Calculated properties

IrPt8 (I4/mmm), (001) surface, 3.9 Å film by r2SCAN meta-GGA → vacuum work function 5.79 eV
orthorhombic TaW5Mo6 (Immm), (001) facet, 6.7 Å thin film by HSE06 hybrid DFT → vacuum work function 4.86 eV
GdFe2B2 (I4/mmm), (100) surface, 5.4 Å film by HSE06 hybrid DFT → vacuum work function 3.82 eV
monoclinic Ba8Au2P (C2/m), (001) facet, 14.8 Å thin film by DFT (PBEsol) → vacuum work function 2.46 eV